DFT results

monoclinic Al₃BN₂As₂ [Cm] by r²SCAN → frequency of the lowest Γ-point optical mode (negative values denote imaginary frequencies) 105.7 cm-1
tetragonal MgCoGe [P4/nmm] by HISS → cell volume per atom 15 Å^3/atom
tetragonal In₄P₃Sb [I-42m] by HSE → calculated E_gap 0.9 eV
YRhIn2 [Cmcm] by HISS → isotropic shear modulus μ (Hill approximation) 26.70 GPa, Hill Young's modulus E_H 73.50 GPa, ν (Hill average) 0.376, polycrystalline P-wave velocity 4.063 km/s, S-wave velocity of the polycrystalline material 1.809 km/s, Debye temperature Θ_D from the average sound velocity 218.8 K